Calculated properties

transition-state theory on rev-vdW-DF2//r2SCAN+rVV10 gives the reaction O-[C3H9Si]* + Ru(EtCp)(NC4H4) → O-Ru(NC4H4)* + [C3H9Si]EtCp (Ru(EtCp)(NC4H4) = (ethylcyclopentadienyl)(pyrrolyl)ruthenium) at a full inhibitor layer of (dimethylamino)trimethylsilane (bound by SiMe3(NMe2) + H* → SiC3H9* + C2H7N; 0.7 per nm²) on methylated amorphous SiO2 (a model of SiOCH), with 2.8 Si-CH3 and 1.4 OH per nm² (1.45 nm² cell, gas at 10 Pa) (remark: not checked against measurements; a higher saddle may lie on the way; from a constrained structure, not a true saddle; one patch of a glass that a learned potential made; the slab may have a lower form; with estimated vibrations) a log10 of the net rate per site in s⁻¹, ignoring competing reactions (150 °C) of -49.0, a log10 of the net rate per site in s⁻¹, ignoring competing reactions (250 °C) of -40.0 and a log10 of the net rate per site in s⁻¹, ignoring competing reactions (350 °C) of -33.9.